Computed values

aqueous-phase Si–N bond breaking by HF in silicon nitride modeled by the Si(NH2)2F-NHSiH3 cluster, no further explicit waters, etchant at 1 mol/L, associative path; LC-ωPBE-D3(BJ)/SMD//B3LYP-D4 (remark: this method missed its lab check; probably overstates the barrier, as another protonated group would leave first; ωB97M-V's Si-N barriers are far below those from measured etch rates); Gibbs free energy of activation ΔG‡ at 25 °C for the greatest climb from the reactants or any previously reached minimum (whether or not on the path) 122.3 kJ mol⁻¹; log10(k_Eyring/s⁻¹) per bond at 25 °C with 1 mol/L etchant -8.6